According to r2SCAN+rVV10, a short-circuited MIM structure (insulator: wurtzite AlN(0001), electrodes: TaC(110)) (8 cation planes thick, rock-salt TaC strained to fit the film, abrupt single-domain model, at the interface that the polarization points toward) (remark: not checked against measurements; an electrode reconstructed) has a distance from the film's outermost cations to the electrode's first plane of 2.23 Å, a buckling of the electrode's first plane of 0.40 Å, a Bader charge of the nearer half of the electrode of -5.18 e/nm², a mean Bader charge of the film's outermost N of -2.38 e and a greatest height of the film's N beyond its outermost cations of -0.42 Å.